r²SCAN+D3(BJ) gives In₂Te₃ (No. 12) an a-axis lattice constant of 7.377 Å, a unit-cell parameter b of 4.277 Å, a cell parameter along the c axis of 10.10 Å, a crystallographic density D_x of 6.584 g/cm^3, an average distance from each atom to its closest neighbor of 2.928 Å and an average nearest-neighbor distance around In (CN = 6) of 3.012 Å. Measurements on In2Te3 (F-43m) find a density of 5.8 g/cm³.
DFT-HSE06 predicts that the Se_O defect (3-fold site) in HfNb₃O₆ (No. 148) (site fraction 1/24) has an a-axis lattice constant of 8.200 Å, a cell parameter along the c axis of 14.61 Å, a ⟨d⟩ from the doped site to its 3 NNs of 2.538 Å and a relative change in volume per atom of 2.497 %.